Calculated properties

[DFT-PBE] NbAs in I41md: modulus of rigidity (G) = 91 GPa, Young's modulus of elasticity = 229 GPa
[r2SCAN+U] NiFe2O4 in C2: calculated VBM–CBM gap = 1.90 eV